DFT results

According to LAK on r2SCAN geometries, an O atom (bonded to 2 In and 1 Ga; to 2 In and 2 Ga without the defect; 2.37 Å from the defect) at interstitial H (charge -1; as a hydroxyl; nearest metals Ga at 2.4 Å, Zn at 2.7 Å, In at 2.7 Å, Ga at 2.9 Å and Ga at 3.0 Å) in InGaZnO$_4$ with an amorphous structure (remark: such values missed their lab check; a learned potential made the glass; metals trap two of the electrons, and in HSE06 such forms are almost never as stable as charge +1; includes a lasting rearrangement of the glass; the sign means little, as η is near 1) has a C_Q(¹⁷O) of -4.06 MHz.